Computed values

Formula; Symmetry; Case; Functional; Remark; Result
tetragonal CrVWO6; P-42_1m, tetragonal; double counting: following, kelvin: 600; PBEsol+DMFT at 600 K, paramagnetic; -; "gap of the paramagnet by DMFT 1.2 eV; paramagnet's largest lasting local moment along one axis by DMFT 2.90 μB; largest instantaneous local moment along one axis by DMFT 3.05 μB"
monoclinic Fe5O7; Cm, monoclinic; -; PBEsol+DMFT at 600 K, paramagnetic; probably too wide; gap of the paramagnet by DMFT 3.7 eV
monoclinic MgAl4V3B4O16; P2_1/m, monoclinic; double counting: following, bands: r2scan, kelvin: 600; r2SCAN+DMFT at 600 K, paramagnetic; -; "gap of the paramagnet by DMFT 4.5 eV; paramagnet's largest lasting local moment along one axis by DMFT 2.96 μB; largest instantaneous local moment along one axis by DMFT 3.02 μB"
orthorhombic NiAlO2(OH)2; Pmc2_1, orthorhombic; double counting: following, kelvin: 600; PBEsol+DMFT at 600 K, paramagnetic; -; "gap of the paramagnet by DMFT 0.0 eV; paramagnet's largest lasting local moment along one axis by DMFT 1.00 μB; largest instantaneous local moment along one axis by DMFT 1.35 μB"
cubic Mg3VO4; Pm-3m, cubic; double counting: following, bands: r2scan, kelvin: 600; r2SCAN+DMFT at 600 K, paramagnetic; -; "gap of the paramagnet by DMFT 3.5 eV; paramagnet's largest lasting local moment along one axis by DMFT 2.91 μB; largest instantaneous local moment along one axis by DMFT 2.99 μB"
Y3NiBSe7; P63; double counting: following, bands: pbesol, kelvin: 600; PBEsol+DMFT at 600 K, paramagnetic; -; "gap of the paramagnet by DMFT 2.0 eV; paramagnet's largest lasting local moment along one axis by DMFT 1.75 μB; largest instantaneous local moment along one axis by DMFT 1.84 μB"
trigonal CoI2O9; P-3c1, trigonal; double counting: following, kelvin: 600; PBEsol+DMFT at 600 K, paramagnetic; -; "gap of the paramagnet by DMFT 0.3 eV; paramagnet's largest lasting local moment along one axis by DMFT 1.00 μB; largest instantaneous local moment along one axis by DMFT 1.55 μB"
hexagonal La3PdInS7; P6_3, hexagonal; double counting: following, bands: pbesol, kelvin: 600; PBEsol+DMFT at 600 K, paramagnetic; -; "gap of the paramagnet by DMFT 0.0 eV; paramagnet's largest lasting local moment along one axis by DMFT 0.61 μB; largest instantaneous local moment along one axis by DMFT 1.00 μB"
rhombohedral MoBO3; R-3c, rhombohedral; double counting: following, bands: r2scan, kelvin: 600; r2SCAN+DMFT at 600 K, paramagnetic; -; "gap of the paramagnet by DMFT 2.3 eV; paramagnet's largest lasting local moment along one axis by DMFT 2.85 μB; largest instantaneous local moment along one axis by DMFT 3.00 μB"
orthorhombic TiO(OH); Pnma, orthorhombic; double counting: following, bands: pbesol, kelvin: 600; PBEsol+DMFT at 600 K, paramagnetic; -; "gap of the paramagnet by DMFT 1.1 eV; paramagnet's largest lasting local moment along one axis by DMFT 0.96 μB; largest instantaneous local moment along one axis by DMFT 1.32 μB"
orthorhombic NiAlO2; C222, orthorhombic; double counting: following, bands: r2scan, kelvin: 600; r2SCAN+DMFT at 600 K, paramagnetic; -; "gap of the paramagnet by DMFT 0.0 eV; paramagnet's largest lasting local moment along one axis by DMFT 0.69 μB; largest instantaneous local moment along one axis by DMFT 1.10 μB"
monoclinic LuNiO2; C2/m, monoclinic; double counting: following, bands: pbesol, kelvin: 600; PBEsol+DMFT at 600 K, paramagnetic; -; "gap of the paramagnet by DMFT 2.1 eV; paramagnet's largest lasting local moment along one axis by DMFT 1.02 μB; largest instantaneous local moment along one axis by DMFT 1.16 μB"